Computed values

1. In2Se3-oct/PdS$_{2}$ van der Waals heterostructure: r²SCAN+rVV10 with HSE06 band edges (remark: this method failed a lab check: barrier for holes) hole barrier from PdS$_{2}$ into In$_{2}$Se$_{3}$-oct 0.618 eV
2. GeI$_{2}$/phosphorene van der Waals heterostructure: r²SCAN+rVV10 with HSE06 band edges (remark: this method failed a lab check: barrier for holes) hole barrier from phosphorene into GeI$_{2}$ 0.883 eV
3. PtTeSe/PtTe$_{2}$ van der Waals heterostructure: r²SCAN+rVV10 with HSE06 band edges (remark: unreliable, as it has next to no gap; this method failed a lab check: barrier for holes) hole barrier from PtTe$_{2}$ into PtTeSe 0.802 eV
4. HfSeS/WSSe van der Waals heterostructure: r²SCAN+rVV10 with HSE06 band edges (remark: this method failed a lab check: barrier for holes) hole barrier from WSSe into HfSeS 0.897 eV
5. HfSe$_{2}$/WTe$_{2}$ van der Waals heterostructure: r²SCAN+rVV10 with HSE06 band edges (remark: unreliable, as it has next to no gap; this method failed a lab check: barrier for holes) hole barrier from WTe$_{2}$ into HfSe$_{2}$ 1.06 eV
6. MoTe$_{2}$/HfNCl van der Waals heterostructure: r²SCAN+rVV10 with HSE06 band edges (remark: this method failed a lab check: barrier for holes) hole barrier from HfNCl into MoTe$_{2}$ -2.45 eV
7. ZrS2 on ZrSe2: r²SCAN+rVV10 with HSE06 band edges (remark: this method failed a lab check: barrier for holes) hole barrier from ZrSe$_{2}$ into ZrS$_{2}$ 0.990 eV
8. Bi$_{2}$Te$_{2}$Se/GeH van der Waals heterostructure: r²SCAN+rVV10 with HSE06 band edges (remark: this method failed a lab check: barrier for holes) hole barrier from GeH into Bi$_{2}$Te$_{2}$Se 0.534 eV
9. PtSe$_{2}$/MoSSe van der Waals heterostructure: r²SCAN+rVV10 with HSE06 band edges (remark: this method failed a lab check: barrier for holes) hole barrier from MoSSe into PtSe$_{2}$ 0.209 eV
10. PtSeTe/WTeSe van der Waals heterostructure: r²SCAN+rVV10 with HSE06 band edges (remark: this method failed a lab check: barrier for holes) hole barrier from WTeSe into PtSeTe -0.522 eV
11. Sb$_{2}$Te$_{3}$/PdSe$_{2}$ van der Waals heterostructure: r²SCAN+rVV10 with HSE06 band edges (remark: this method failed a lab check: barrier for holes) hole barrier from PdSe$_{2}$ into Sb$_{2}$Te$_{3}$ -0.710 eV
12. HfSSe/HfSeS van der Waals heterostructure: r²SCAN+rVV10 with HSE06 band edges (remark: this method failed a lab check: barrier for holes) hole barrier from HfSeS into HfSSe 0.0633 eV